First-principles data

bare a-InGaZnO4, C atom (bonded to O and Co) of intact adsorbed CoCp(CO)2, areal coverage of 0.86 per square nanometer | r²SCAN ΔSCF on r²SCAN+rVV10 geometries (remark: its lab check passed, but had no case like this; one small patch, and a learned potential made the glass; a bond of the surface opens; less sure, as electrons probably drifted into a level that the hole pulls down) | C 1s binding energy (referenced to the vacuum level of the adsorbate-free surface, calibrated to one measured line): 292.96 eV
α-cristobalite SiO2(101) with 4.9 single silanols per nm², reaction O-Zr(NMe2)3* + H2O → O-Zr(NMe2)2(OH)* + HNMe2 (co-reactant's ligand exchange; following O-H* + Zr(NMe2)4 → O-Zr(NMe2)3* + HNMe2; the grafted Zr is bonded to one O and one OH of the surface), 1.63 nm² cell | rev-vdW-DF2//r²SCAN+rVV10 (remark: not checked against measurements; the starting surface has a lower form) | binding energy before reaction (negative if bound): -0.64 eV | E_rxn at the most stable site found (separated products vs. separated reactants): -0.60 eV